First-principles data

Mg2Pb3S3Se2 in C2/m, #12, arsenic-for-sulfur substitution (next to 3 Mg and 3 Pb), 1 in 9
functional: r2SCAN
substitution energy: 2.14 eV

Ni9Ge2As in P4/mmm, #123, indium-for-germanium substitution, 1 in 8
functional: r2SCAN
lattice constant a: 3.550 Å
lattice constant c: 10.66 Å
mean distance from the doped site to its 12 nearest neighbours: 2.583 Å
change in volume per atom: 1.145 %

Zr2MoAu in P4/mmm
functional: r2SCAN
calculated band gap: 0.00 eV

AuCu4 in I4/m, #87
functional: r2SCAN
density of states within about 0.2 eV of the Fermi level: 0.283 states/eV per atom

Zr3Au2Zn4, (001)-cut slab, about 14 Å thick ({10-11} on the underlying hexagonal axes), with Mg for the outermost Zn
functional: HSE12s
work function: 3.65 eV

V4AlC2P in P-6m2, #187, boron-for-carbon substitution, 1 in 8
functional: r2SCAN
density of states within about 0.4 eV of the Fermi level: 0.458 states/eV per atom

(001)-oriented Ba2GaSe surface in Cmcm, #63, 4.5 Å film
functional: r2SCAN
ionization energy: 2.03 eV

D019 MoCo3 in P63/mmc, Ni substituting for Mo, 1 in 6
functional: TM
spin polarisation near the Fermi level: -18.04 %
net spin moment of the cell: 12.38 μB
largest spin moment on one atom: 0.986 μB

ordered Cd0.8Hg0.2Te in I-4m2, #119
functional: Stillinger-Weber (force field)
elastic constant C44: 22.14 GPa
Poisson's ratio (Hill average): 0.308
longitudinal speed of sound in a polycrystal: 3.273 km/s
transverse speed of sound in a polycrystal: 1.724 km/s
elastic Debye temperature: 177.3 K

CaAl2Si2 in P63/mmc, Ge substituting for Si, 1 in 12
functional: HSE06
substitution energy: -0.27 eV

ZnSeF in C2, (100) surface, 13.6 Å film
functional: HSE06
mean distance to the nearest neighbour: 2.062 Å
distance between the film's outermost nuclei: 11.10 Å
shortest distance between two atoms: 1.868 Å

Nb3Ru5B2 in P4/mbm, #127, neutral oxygen in an interstitial position, 40-atom cell
functional: BEEF-vdW
density of states within about 0.4 eV of the Fermi level: 0.351 states/eV per atom

In4Ga4S3Se5 in P3m1, #156, neutral sulfur vacancy defect (site 3 of 3), 48-atom cell
functional: rVV10
calculated widest gap near the Fermi level: 0.372 eV
calculated gap between filled and empty levels: 0.372 eV

Ba2GaAsO in P-1, #2, neutral interstitial gallium, 30-atom cell, from the pure elements
functional: vdW-DF2
remark: doubtful: it includes the strain energy of another functional's geometry
defect formation energy: 1.86 eV

ordered ZnS0.25Te0.75 in P1, #1, neutral sulfur vacancy defect, 32-atom cell, from the pure elements
functional: PBEsol+D3(BJ)
remark: doubtful: it includes the strain energy of another functional's geometry
defect formation energy: 4.09 eV

VZn7 in Fm-3m, #225, neutral zinc antisite on the vanadium site, 32-atom cell, V-rich
functional: PET-OMat-S (machine-learned potential)
defect formation energy: 0.41 eV

RbNaCdO2 in C2/c, (001) surface, 4.8 Å film
functional: HSE12s
calculated band gap: 2.30 eV

ZrTiN in Pmmn, (100) surface, 9.5 Å film
functional: HISS
remark: doubtful: it includes the strain energy of another functional's geometry
surface energy: 2.58 J/m2

Nb3MoN4 in P-6m2, #187, carbon-for-nitrogen substitution (next to 6 Nb), 1 in 16
functional: HISS
density of states within about 0.4 eV of the Fermi level: 0.188 states/eV per atom

Y4IrIn in F-43m, Ag substituting for Ir, 1 in 4
functional: r2SCAN
density of states within about 0.4 eV of the Fermi level: 0.816 states/eV per atom

(110)-oriented Mg3PtAu2 surface in P4/mmm, #123, 6.7 Å film
functional: r²SCAN+SOC
remark: doubtful: it includes the strain energy of another functional's geometry
surface energy: 1.05 J/m2

(100)-oriented BaLaNO surface in Pca21, #29, 7.4 Å film
functional: optB88-vdW
remark: doubtful: it includes the strain energy of another functional's geometry
surface energy: 0.86 J/m2

Li2YLuS4 in I-4m2, #119
functional: r2SCAN
longitudinal speed of sound in a polycrystal: 5.240 km/s
transverse speed of sound in a polycrystal: 3.151 km/s
elastic Debye temperature: 382.0 K

BeCu2Br4 in I-42m, #121, selenium-for-bromine substitution, 1 in 20
functional: SevenNet-0+D3(BJ) (machine-learned potential)
substitution energy: 0.97 eV